DFT results

formula; system; method; remark; result
Al on Si's site with added H near the interface of nitrided SiO2 on the polar faces of 4H-SiC; 5.8 Å into the 4H-SiC from interface 1, the Si face, (0001), of 4H-SiC against nitrided SiO2; hybrid DFT (HSE06); "one site in one model; not checked against measurements"; ΔE_rxn of passivation by atom exchange with molecular H2 (< 0 if exothermic, mid-gap Fermi level in 4H-SiC) 1.02 eV
an O vacancy with added H near the interface of GeO2 on Ge(001); 0.4 Å into the amorphous GeO2 from interface 1; HISS; "one site in one model; not checked against measurements"; E(products) − E(reactants) for passivation by atom exchange with molecular H2, with ε_F at germanium midgap -0.27 eV
O vacancy plus H close to the interface between monoclinic-phase HfO2(001) and amorphous SiO2; located in the monoclinic-phase HfO2, 0.7 Å off interface #1; hybrid DFT (HSE06); "one site in one model; the defect moves or rebonds away from this site; the passivant doesn't stay bonded at the defect; includes a wider rearrangement of the stack; its depth differs with its charge; not checked against measurements"; passivation reaction energy (negative if exothermic) exchanging atoms with H2 molecules (Fermi level at mid-gap of monoclinic HfO2) -0.29 eV
an O vacancy with added 2 H near the interface of amorphous SiO2 on β-Ga2O3(-201); 1.0 Å into the β-Ga2O3 from interface 1; HISS; "one site in one model; the passivant doesn't stay bonded at the defect; includes a wider rearrangement of the stack; not checked against measurements"; passivation reaction energy (negative if exothermic) exchanging atoms with H2 molecules (Fermi level at mid-gap of β-Ga2O3) -1.22 eV